First-principles data

| Compound | Symmetry | Theory | Result |
|---|---|---|---|
| PbGd2Se4 | P2/m | HSE06 | calculated band gap 2.27 eV |
| WSeS | P-3m1 | r2SCAN's bands fitted to HSE06's (with spin-orbit coupling) | bandgap of the input band structure (HSE06 with SOC) 1.39 eV |